DFT results

With DD-PBE0 on HSE06 geometries, we obtain for the complex formed by calcium incorporated on the gallium sublattice and scandium incorporated on the gallium sublattice (Ca_Ga–Sc_Ga) in GaN (charge +1, spin 1, about Cs symmetry, nucleus: Ga with 4 N at 1.93 to 1.95 Å, 4.66 Å from the atom with the most spin, mean of 2 alike) (remark: the isotropic part lacks core polarization) a ⁶⁹Ga isotropic hyperfine coupling of -6.91 MHz and an axial hyperfine coupling constant b of ⁶⁹Ga (with A∥ = a + 2b) of 1.70 MHz.
With DD-PBE0 on HSE06 geometries, we obtain for the complex formed by calcium incorporated on the gallium sublattice and lithium incorporated on the gallium sublattice (Ca_Ga–Li_Ga) in monoclinic Ga2O3 (charge 0, spin 1/2, on the Ga site with 4 O at a mean 1.84 Å and the Ga site with 6 O at a mean 2.00 Å, about C1 symmetry, nucleus: Ga with 4 O at 1.79 to 2.00 Å, 2.77 Å from the atom with the most spin) (remark: the isotropic part lacks core polarization) a ⁶⁹Ga isotropic hyperfine coupling of -26.9 MHz and an axial hyperfine coupling constant b of ⁶⁹Ga (with A∥ = a + 2b) of 1.43 MHz.